(100) strontium lanthanum gallate surface [I4mm, no. 107], t_film = 3.8 Å | DFT-PBE | EA: 1.35 eV
ScFeCl6, sheet | DFT-PBE | EA: 6.67 eV